Calculated properties

* unmodified copper (100), ordered monolayer of the phosphonic acid C12H27O3P (R-PO(OH)2 → RPO3H* + ½ H2, R = dodecyl), 3.94 molecules per nm², 1 per cell: rev-vdW-DF2 (remark: this kind of calculation missed its lab check) film thickness from the topmost atom of the uncoated substrate to the topmost atom of the monolayer, ignoring hydrogen 13.4 angstrom